Calculated properties

With r²SCAN, we obtain for In-Lu co-doped wurtzite AlN with 8.33% In and 8.33% Lu on the cation sites (zero stress, one Al<sub>40</sub>In<sub>4</sub>Lu<sub>4</sub>N<sub>48</sub> special quasirandom structure (SQS), single-domain) (remark: the same calculation in r2SCAN+rVV10 missed its lab check) a 33 component of the piezoelectric strain tensor d of 6.4 pm/V, a 31 component of the piezoelectric strain tensor d of -2.7 pm/V, a 15 component of the piezoelectric strain tensor d of -3.1 pm/V and a clamped-film piezoelectric coefficient d33,f along c of 4.61 pm/V. With DFT-LDA, we obtain for Si-doped polar orthorhombic (Pca2_1) Hf<sub>0.5</sub>Zr<sub>0.5</sub>O<sub>2</sub> with Si on 3.12% of the cation sites and uncompensated vacancies on 1.56% of the O sites (zero external stress, one Zr<sub>16</sub>Hf<sub>15</sub>SiO<sub>63</sub> SQS supercell, one domain, index 1 for the long axis and 3 for the polar axis, pointing along P relative to fluorite) (remark: not checked against measurements) a 33 component of the piezoelectric strain tensor d of -2.4 pm/V, a 31 component of the piezoelectric strain tensor d of -1.2 pm/V, a 32 component of the piezoelectric strain tensor d of -2.7 pm/V, a 15 component of the piezoelectric strain tensor d of -1.2 pm/V, a 24 component of the piezoelectric strain tensor d of 9.0 pm/V and a clamped-film piezoelectric coefficient d33,f along c of -3.65 pm/V. Calculations on Mg-V co-doped wurtzite AlN with 25% Mg and 12.5% V on the cation sites (zero stress, one Al<sub>30</sub>Mg<sub>12</sub>V<sub>6</sub>N<sub>48</sub> special quasirandom structure (SQS), single-domain) with DFT-LDA (remark: the same calculation in r2SCAN+rVV10 missed its lab check; the gap is narrow, which makes responses unsure) yield a 33 component of the piezoelectric strain tensor d of 13.5 pm/V, a 31 component of the piezoelectric strain tensor d of -5.0 pm/V, a 15 component of the piezoelectric strain tensor d of -2.8 pm/V and a clamped-film piezoelectric coefficient d33,f along c of 8.43 pm/V. With GGA-PBEsol, we obtain for polar orthorhombic (Pca21) HfO<sub>2</sub> with N on 9.38% of the anion sites and compensating vacancies on 4.69% of the O sites (no applied stress, Hf<sub>32</sub>O<sub>55</sub>N<sub>6</sub> model cell, single-domain crystal, axis convention: 1 the longest axis, 3 parallel to P on the fluorite-referenced branch) (remark: not checked against measurements) a 33 component of the piezoelectric strain tensor d of 0.4 pm/V, a 31 component of the piezoelectric strain tensor d of -1.2 pm/V, a 32 component of the piezoelectric strain tensor d of -1.8 pm/V, a 15 component of the piezoelectric strain tensor d of 0.3 pm/V, a 24 component of the piezoelectric strain tensor d of 10.2 pm/V and a clamped-film piezoelectric coefficient d33,f along c of -0.53 pm/V.